First-principles data

r2SCAN+D3(BJ) run on indium monotelluride in #160, two-dimensional structure, 1-layer (remark: doubtful: it includes the strain energy of another functional's geometry) finished: cleavage energy = 0.2 J/m²
PBE+D3(BJ) run on Hf3ZrN4Cl4 in #8, two-dimensional structure, 2L finished: cleavage energy = 0.3 J/m²
r2SCAN+D3(BJ) run on MgSn5O6 in Pmm2, sheet, 2 layers finished: cleavage energy = 0.5 J/m²
LDA run on α-SnO in P4/nmm, sheet, 1 layer finished: cleavage energy = 0.6 J/m²
PBE+D3(BJ) run on VSn2S3Se3 in #8, two-dimensional structure, 1-layer finished: cleavage energy = 0.4 J/m²
r2SCAN+D3(BJ) run on In5GaSe4S2 in #8, two-dimensional structure, 2L finished: cleavage energy = 0.3 J/m²
PBE+D3(BJ) run on Sc2F3Br3 in #146, two-dimensional structure, 1-layer finished: cleavage energy = 0.2 J/m²
rVV10 run on aluminum gallium nitride AlGa2N3 in #42, two-dimensional structure, 1-layer finished: cleavage energy = 0.4 J/m²